r2SCAN gives Cs<sub>2</sub>SiB<sub>4</sub>O<sub>9</sub> in C2, no. 5 a high-frequency dielectric constant of 2.48, a frequency of the lowest Γ-point optical mode of 43 cm^-1 and a maximum zone-center phonon frequency with LO-TO splitting of 1472 cm^-1.
r²SCAN+rVV10 predicts that Mn<sub>2</sub>CdCl<sub>6</sub> in P-31m, no. 162 (remark: the magnetic order is undecided) has a maximum local moment m<sub>max</sub> of 4.46 μ_B, a μ<sub>0M</sub> of 0.56 T and an energy change from FM to the most stable non-FM ordering of -1 meV per magnetic atom.
r2SCAN predicts that Tm3Ru2Ge3 in Cmcm has a G of 65 GPa and a Young's modulus of 165 GPa.
r2SCAN predicts that ZnAg<sub>2</sub>Pd<sub>2</sub> in I4/mmm, no. 139 has a formation enthalpy of -0.31 eV/atom.
r2SCAN gives calcium pyrovanadate (Ca<sub>2</sub>V<sub>2</sub>O<sub>7</sub>) in P-1, no. 2 a formation enthalpy of -3.02 eV/atom. When Ca2V2O7 (P-1) is measured, the formation enthalpy is -3088.6 kJ/mol, or -2.9101 eV/atom (298 K).
r2SCAN predicts that Fe<sub>11</sub>MoTb in Imm2, no. 44 has a G of 77 GPa and a Young's modulus of 197 GPa.
PBE0 gives HfSrGeO<sub>5</sub> in C2/c, no. 15 a calculated E<sub>g</sub>^dir of 6.22 eV, a bandgap calculated with spin–orbit coupling (SOC) of 6.21 eV, a ρ of 6.18 g cm⁻³ and a signed distance to the hull of all other phases (positive above) of -17 meV atom⁻¹.
r2SCAN predicts that Zn<sub>2</sub>Ni<sub>2</sub>Ge in P-3m1, no. 164 has a formation enthalpy of -0.22 eV/atom.
r2SCAN predicts that USc<sub>2</sub>O<sub>6</sub> in P4<sub>2</sub>/mnm, no. 136 has a κ<sub>lat</sub> along the a axis at 300 K from the phonon Boltzmann equation in r2SCAN of 8.98 W m-1 K-1, a κ<sub>lat</sub>,b (300 K, BTE, r2SCAN) of 8.98 W m-1 K-1, a c-axis phonon thermal conductivity κ<sub>ph</sub> at T = 300 K (Boltzmann transport equation, r²SCAN meta-GGA) of 8.52 W m-1 K-1, a phonon mean free path at 50% cumulative lattice thermal conductivity at 300 K (BTE, r2SCAN) of 33.6 nm, a r2SCAN-BTE orientationally averaged lattice thermal conductivity at 300 K in the isotopically pure limit of 8.83 W m-1 K-1 and a four-phonon contribution to the total scattering rate of heat-carrying phonons at 300 K (BTE, r2SCAN) of 4.5 %.
r2SCAN gives AgCo4InSe8 in F-43m a volume per atom of 19.8 Å³/atom.
r2SCAN gives Co<sub>5</sub>Ti<sub>3</sub>B<sub>2</sub> in P4/mbm, no. 127 a calculated E<sub>gap</sub> of 0.00 eV.
HSE06 gives CrDy<sub>3</sub>O<sub>6</sub> in R-3, no. 148 (remark: 4f levels left out) a calculated E<sub>gap</sub> of 4.81 eV.
r²SCAN+U predicts that Fe<sub>5</sub>O<sub>7</sub> in Cm, no. 8 has a ρ of 5.54 g cm⁻³ and a signed distance to the hull of all other phases (positive above) of 126 meV atom⁻¹.
HSE06 gives V<sub>2</sub>HfO<sub>6</sub> in P4<sub>2</sub>/mnm, no. 136 a formation enthalpy of -2.88 eV/atom.
Boltzmann equation in the hybrid HSE06 predicts that ordered ZnSn<sub>0.5</sub>Si<sub>0.5</sub>N<sub>2</sub> in Pmn2<sub>1</sub>, no. 31 has a wave-like tunneling fraction of κ<sub>L</sub> at 300 K from the Boltzmann transport equation with HSE06 of 0.38 %, a max-to-min anisotropy ratio of the phonon thermal conductivity at 300 K from HSE06 BTE calculations of 1.26, a lowest principal lattice thermal conductivity (LTC) at 300 K from an HSE06 phonon BTE calculation of 34.57 W m-1 K-1, an average phonon broadening relative to mode frequency at 300 K from the BTE with the HSE06 hybrid functional of 0.68 % and a Tr(κ<sub>ph</sub>)/3 at 300 K at the HSE06 level of 40.0 W m-1 K-1.
r²SCAN+U predicts that Ni<sub>3</sub>LiO<sub>4</sub> in C2/m, no. 12 has a MFP above which phonons contribute half of κ<sub>L</sub> at 300 K from the Boltzmann transport equation with r²SCAN+U of 44.9 nm and a relative weight of four-phonon (4ph) interactions in the overall scattering of heat-conducting phonons at 300 K from r2SCAN+U of 9.25 %.
r²SCAN+U, with PBEsol+U's ε∞ predicts that quadruple perovskite Fe<sub>4</sub>Cu<sub>3</sub>NdO<sub>12</sub> has a maximum zone-center phonon frequency with LO-TO splitting of 599 cm^-1.
r2SCAN gives ZnGdRbO<sub>3</sub> in Cmcm, no. 63 a formation enthalpy of -2.39 eV/atom.
r2SCAN predicts that NiCrAs in P-62m, no. 189 has a ρ of 7.62 g cm⁻³, a signed distance to the hull of all other phases (positive above) of -68 meV atom⁻¹, an E<sub>coh</sub> of 3.99 eV/atom and a N(E<sub>F</sub>) of 0.26 per eV per atom.
Boltzmann equation in PBEsol predicts that ordered Hg<sub>0.25</sub>Cd<sub>0.75</sub>S in Pmn2<sub>1</sub>, no. 31 (temperature: 300) has an isotropic average of κ<sub>ph</sub> at T = 300 K from the Peierls-Boltzmann equation at the PBEsol level of 2.46 W m-1 K-1, a lowest directional κ<sub>L</sub> at 300 K from the PBEsol phonon Boltzmann transport equation of 2.33 W m-1 K-1, a max/min anisotropy ratio of κ<sub>lat</sub> at 300 K from Boltzmann transport calculations using the PBEsol functional of 1.12, a mean relative phonon linewidth at 300 K (BTE, PBEsol) of 1.70 % and a relative contribution of phonon coherences to the lattice thermal conductivity at 300 K (BTE, PBEsol) of 4.73 %.
r2SCAN gives Au<sub>15</sub>Pd<sub>2</sub>Sr<sub>2</sub> in R-3m, no. 166 a phonon-limited resistivity along the most conductive direction at 300 K of 8.83 uOhm cm.
r2SCAN gives the (20-21) face of NiAs-type vanadium monophosphide a surface energy γ of 1.90 J/m².
r2SCAN gives SnNi<sub>2</sub>Tm<sub>6</sub> in Immm, no. 71 a mean imaginary relative permittivity ε″ due to interband transitions in the 800–2500 nm range of 38.9, an average 700–1350 nm optical absorption per particle volume for a small spherical nanoparticle in water of 5.7 μm² per μm³ and an average 400–700 nm optical absorption per particle volume for a small spherical nanoparticle in water of 17.4 μm² per μm³.
Boltzmann equation in the hybrid HSE06 predicts that GeV<sub>3</sub>O<sub>9</sub> in P42<sub>1</sub>2, no. 90 (temperature: 300) has an average phonon broadening relative to mode frequency at 300 K from the BTE with the HSE06 hybrid functional of 1.64 % and a wave-like tunneling fraction of κ<sub>L</sub> at 300 K from the Boltzmann transport equation with HSE06 of 11.24 %.